Simulation summary

Calculations on Sc3TaRu4 (space group I4/mmm) with r²SCAN yield a ΔEf of -0.66 eV per atom.
With r²SCAN, we obtain for Sm2Ir3Ge5 (space group Ibam) a ΔEf of -0.81 eV per atom.
With r²SCAN+U+rVV10, we obtain for RbCo2PdBr8 (space group P-1, No. 2) a ΔEf of -0.73 eV per atom.
Calculations on Hf3Ni7Si4 (space group C2/m, No. 12) with r²SCAN yield a ΔEf of -0.75 eV per atom.